DFT results

Al2AsSb (P3m1), +4.5% uniaxial strain along [1-100]; PET-OMat-S (machine-learned potential); energy relative to the unstrained cell: 14.00 meV/atom; uniaxial stress, positive in tension: 3.655 GPa
WMo (Imma), -2.4% uniaxial strain along [010]; PET-MAD-S 1.6 (machine-learned potential); energy relative to the unstrained cell: 7.851 meV/atom; uniaxial stress, positive in tension: -6.578 GPa
3C-silicon carbide (F4̄3m), -2% biaxial strain parallel to (001); EDIP (force field); energy relative to the unstrained cell: 11.95 meV/atom; mean in-plane stress, positive in tension: -9.508 GPa
SnSiO4 (Cc), -0.5% uniaxial strain along [100]; SevenNet-0 (machine-learned potential); energy relative to the unstrained cell: 0.039 meV/atom; uniaxial stress, positive in tension: -0.110 GPa